DFT results

| formula | symmetry | system | theory | remark | result |
|---|---|---|---|---|---|
| InPd₅As | P4/mmm | neutral Va_{In} center, 28-atom cell | DFT-PBE | - | electronic DOS in a window of about ±0.4 eV centered on the Fermi energy 0.328 states/eV per atom |
| rock salt TaC | - | neutral Oᵢ center, 32-atom cell | DFT-PBE | - | electronic DOS in a window of about ±0.4 eV centered on the Fermi energy 0.302 states/eV per atom |
| CSi₃ | Pm | As_{Si} center (site 9 of 9), 1 in 18 | GFN1-xTB (tight binding) | - | electronic DOS in a window of about ±0.4 eV centered on the Fermi energy 0.188 states/eV per atom |
| Al₂Ta₃Ti₃C₄ | P3m1 | Ag_{Ti} center (site 3 of 3), 8.33% Ag | r2SCAN+D3(BJ)-ATM | - | electronic DOS in a window of about ±0.4 eV centered on the Fermi energy 0.334 states/eV per atom |
| HfWN2 | P-6m2 | - | DFT-PBE | - | electronic DOS in a window of about ±0.4 eV centered on the Fermi energy 0.185 states/eV per atom |
| full-Heusler GaZrCo₂ | Fm3̄m | Al_{Ga} center, 1 in 8 | DFT-r2SCAN | - | electronic DOS in a window of about ±0.4 eV centered on the Fermi energy 0.472 states/eV per atom; spin polarization near the Fermi level 45.51 %; net μ_spin per cell 8.095 μB; maximum local spin moment 0.776 μB |
| ZnNi₄Zr | F4̄3m | - | DFT-PBE | - | electronic DOS in a window of about ±0.4 eV centered on the Fermi energy 0.683 states/eV per atom |
| TiNbC2 | R-3m | - | DFT-PBEsol | - | electronic DOS in a window of about ±0.4 eV centered on the Fermi energy 0.319 states/eV per atom |
| VNbTaN₃ | P3m1 | Sb_{Ta} center, 1 in 4 | DFT-PBEsol | - | electronic DOS in a window of about ±0.4 eV centered on the Fermi energy 0.113 states/eV per atom |
| NbTaC | P3m1 | - | DFT (LDA) | doubtful: the average over energy may be far from the value at the Fermi level itself, and can even change the other way | electronic DOS in a window of about ±0.4 eV centered on the Fermi energy 0.403 states/eV per atom |
| PdAg₂H₄ | I4/mmm | - | DFT-r2SCAN | - | electronic DOS in a window of about ±0.4 eV centered on the Fermi energy 0.033 states/eV per atom |
| PbHgBa | C2/m | - | DFT-PBE | - | electronic DOS in a window of about ±0.4 eV centered on the Fermi energy 0.330 states/eV per atom |
| Fe2P | P-62m | Ni substituting for Fe (15-fold site), 16.7% Ni | DFT-r2SCAN | - | electronic DOS in a window of about ±0.4 eV centered on the Fermi energy 0.478 states/eV per atom; spin polarization near the Fermi level -54.09 %; net μ_spin per cell 7.325 μB; maximum local spin moment 2.400 μB |
| NbSSe | - | Te_{Se} center in a sheet, 1 in 12 | GFN1-xTB (tight binding) | doubtful: the average over energy may be far from the value at the Fermi level itself, and can even change the other way | electronic DOS in a window of about ±0.4 eV centered on the Fermi energy 0.977 states/eV per atom |
| PtMnSb | P4₂/mmc | Cu_{Mn} center, 12.5% Cu | DFT-PBEsol | - | electronic DOS in a window of about ±0.4 eV centered on the Fermi energy 0.491 states/eV per atom; spin polarization near the Fermi level -17.84 %; net μ_spin per cell 30.59 μB; maximum local spin moment 3.972 μB |
| Si₆C₅Ge | P1 | neutral Va_{Si} center (site 4 of 6), 36-atom cell | DFT-r2SCAN | - | electronic DOS in a window of about ±0.4 eV centered on the Fermi energy 0.167 states/eV per atom |
| Ta4C3 | R3m | P substituting for C (site 1 of 3), 1 in 12 | DFT-PBE | - | electronic DOS in a window of about ±0.4 eV centered on the Fermi energy 0.327 states/eV per atom |
| Al₁₀MoW | P312 | neutral Va_{Al} center (site 3 of 5), 36-atom cell | DFT-PBE | - | electronic DOS in a window of about ±0.4 eV centered on the Fermi energy 0.286 states/eV per atom |
| WNb₃Si₈ | Immm | neutral Va_{Si} center (site 3 of 3), 36-atom cell | DFT-PBE | - | electronic DOS in a window of about ±0.4 eV centered on the Fermi energy 0.382 states/eV per atom |
| Zr₅HfN₆ | P1̄ | Pb_{Zr} center (site 2 of 3), 1 in 10 | DFT-PBE | - | electronic DOS in a window of about ±0.4 eV centered on the Fermi energy 0.302 states/eV per atom |
| GeSi₈C₃ | P3m1 | neutral Va_{Si} center (site 6 of 8), 36-atom cell | MS2 | - | electronic DOS in a window of about ±0.4 eV centered on the Fermi energy 0.156 states/eV per atom |
| AlMoNbC | P6̄m2 | neutral Cᵢ center, 32-atom cell | LAK | - | electronic DOS in a window of about ±0.4 eV centered on the Fermi energy 0.435 states/eV per atom |
| VHfSi₂Ge₂ | F222 | - | DFT-PBE | - | electronic DOS in a window of about ±0.4 eV centered on the Fermi energy 0.352 states/eV per atom |
| PtIrTi₂Si₄ | Pm | Sc_{Ti} center (site 2 of 2), 25% Sc | PW91 | - | electronic DOS in a window of about ±0.4 eV centered on the Fermi energy 0.500 states/eV per atom |